compound  symmetry  case  functional  shear elastic modulus [GPa]  Young's modulus of elasticity [GPa]
GeMo$_2$Ni$_3$  P6$_3$/mmc  non-spin-polarized  r²SCAN  126  325